Calculated properties

Crystal; Symmetry; System; Functional; Surface energy [J/m2]
Co₂Ni₃Al₂; C2/m; (100)-oriented surface, 3.7 Å thick layer; PBEsol+SOC; 2.53
Ir₂Pt; P3̄m1; (0001)-oriented surface, 6.7 Å thick layer; PET-OMAD-S (machine-learned potential); 2.82
Sr2MgS3; P-3m1; (10-10) surface, 10.5 Å film; HSE06; 0.89
ordered In₀.₂Al₀.₈As₀.₂Sb₀.₈; R3m; (112̄0)-oriented surface, 8.7 Å thick layer; HSE06; 0.53